First-principles data

crystal, symmetry, system, functional, remark, result
a free-standing (011) film of 8 cation layers cut from polar orthorhombic (Pca21) HfO2, -, "polar axis c, at -1.5% biaxial strain, bare, faces named by its polarization as cut", r2SCAN+rVV10, "not checked against measurements; the film left that phase as it relaxed, and what it became depends on the search", bond length averaged over cation layer 7 counting inward from the face toward which the polarization points 2.123 Å; bond length averaged over cation layer 8 counting inward from the face toward which the polarization points 2.097 Å
low-density a-InGaZnO₄ model with ρ = 5.53 g·cm⁻³, -, "Ga atom (with a share of the trapped electrons; neighbours O at 1.84, 1.84, 1.86 and 1.89 Å; nearest metal Ga at 2.70 Å; 2.25 Å from the defect) at an O vacancy (charge 0; the missing O was bonded to 1 In, 1 Ga and 2 Zn; nearest metals In at 1.9 Å, Zn at 2.0 Å, Zn at 2.2 Å, Ga at 2.3 Å and Zn at 3.6 Å)", HSE06 ΔSCF on r2SCAN geometries, not checked against measurements; a learned potential made the glass, Ga 2p core-level shift (CLS) from the mean Ga binding energy in the pristine film -0.08 eV
SiO₂(101) in the α-cristobalite phase functionalized with Si-H groups at 4.9 nm⁻², -, "aniline adsorbed, 1.63 nm² surface unit cell, gas-phase pressure of 10 Pa", transition-state theory on rev-vdW-DF2//r2SCAN+rVV10, not checked against measurements, "log10 θ_eq of the intact molecule at 250 °C, neglecting reactions -9.2"
wurtzite GaN, P63mc, "Ru on Ga's site, charge +1, no free-carrier scattering, 1e20 defects/cm³, averaged over directions", PBEsol (partly with r2SCAN force constants) + T-matrix and Boltzmann transport, "the same calculation in r2SCAN missed its lab check on dopants that give free carriers; the defect's scattering is probably a little low; from a small supercell, whose images affect the defect strongly", LTC at 300 K with the defect modelled solely by changes in interatomic force constants 157 W/(m·K)
Mo, Im3̄m, "H-N pair (interstitial H and interstitial N), cell with 108 lattice sites, solute–solute distance 2.09 Å, 1 bridging host atom, H 4-fold and N 4-fold coordinated to Mo", r²SCAN, "not checked against measurements; the interaction reaches far, so further shells and periodic images may matter", binding energy E_b (positive values indicate an attractive interaction) -0.348 eV
"Al₂O₃ (amorphous, 7.2 surface F per nm²)", -, "surface O atom (bonded to Al, and to W of the adsorbate; level with the adsorbate-free surface's top heavy atom) beside intact adsorbed WF6, adsorption density 0.90 nm⁻²", HSE06 ΔSCF on r2SCAN+rVV10 geometries, "its lab check passed, but had no case like this; one small patch, and a learned potential made the glass; the surface is metastable, as it has a lower form; a bond of the surface opens; less sure, as electrons probably drifted into a level that the hole pulls down", O 1s core-electron binding energy (CEBE) from the adsorbate-free substrate's vacuum level on a scale anchored to one measured line 539.10 eV; O 1s CLS relative to the substrate component 1.39 eV
bond scission of adsorbed CH₄ that gives CH₃* and H* on ruthenium (0001), -, -, optB88-vdW//rev-vdW-DF2, the same calculation in rev-vdW-DF2 missed its lab check, "forward barrier E_a,fwd, referenced to the adsorbed reactant 0.75 eV; transition-state energy referenced to the vapour-phase reactant 0.59 eV"
reactant complex of the gas-phase reaction Al(CH3)3 + cyclo[NHSiH2NHSiH2] → Al(cyclo[NSiH2NHSiH2])(CH3)2 + CH4, -, singlet; second reactant: a molecular model of a silazane ring of two Si; surface modeled: silicon nitride, ωB97M-V//ωB97X-D3(BJ), not checked against measurements; a structure keeps a stray imaginary mode, enthalpy relative to the separated reactants at 298 K -86.1 kJ/mol
otherwise Cl-covered Si(001)-2×1, -, "reaction NH3(g) → NH2* + H* (dissociative adsorption) at the two atoms of one dimer (bare Si and bare Si), 2.36 nm² cell", HSE06-D3(BJ)//r2SCAN+rVV10 with a ωB97M-V cluster correction, not checked against measurements, reactant adsorption energy (negative if bound) -2.03 eV; final-state energy referenced to the separated reactants -2.68 eV
alpha-quartz GeO₂, -, "Ge-site vacancy (V_Ge), charge 0, atom: O with 2 O at 1.42 to 1.48 Å, part of the defect", PBEsol ΔSCF on r2SCAN geometries, such values missed their lab check, O 1s binding energy shift with respect to the pristine bulk 3.20 eV
gas-phase reaction AlEtCl2 → AlCl2 + Et, -, -, ωB97M-V//PBE0-D3(BJ), not checked against measurements, "BDE at 298 K 334.4 kJ/mol; ΔG (298 K, 1 bar) 281 kJ/mol; ΔG (500 K, 1 bar) 244 kJ/mol; ΔG (700 K, 1 bar) 207 kJ/mol"
bare Cu(111), -, "reaction [C2H5O]* + HfCl4 → Cl* + [C2H5O]HfCl3 at a full inhibitor layer of ethanol (bound by EtOH → C2H5O* + ½ H2; 4.7 per nm²), 1.48 nm² cell", r2SCAN+rVV10, -, Bader partial charge on the reacting Cu atom in the transition-state structure 0.12 e; Bader partial charge on the reacting O atom in the transition-state structure -1.20 e; Bader partial charge on the reacting Hf atom in the transition-state structure 2.47 e; Bader partial charge on the reacting Cl atom in the transition-state structure -0.63 e